Computed values

r2SCAN+rVV10 gives the NaCl-type YBi(100) surface a surface energy of 0.69 J/m2.
r2SCAN meta-GGA gives the (311) surface of Fe2TiSi [Fm-3m] (no spin) a surface energy of 3.68 J/m2.